DFT results

According to DFT-r2SCAN, interstitial Ar in B-Ta2O5 (C2/c) has a Bader charge of the Ar atom (defect charge 0) of -0.05 e.
At the DFT-r2SCAN level, an interstitial argon atom (Ar$_{i}$) in α-germanium shows a Bader charge of the Ar atom (defect charge 0) of -0.19 e.